We ran rev-vdW-DF2 on CH3CH2CHC adsorbed on Rh(100) and found that its shortest bond from adsorbate C to surface Rh is 2.10 Å and its longest C-C bond length within the adsorbate is 1.53 Å.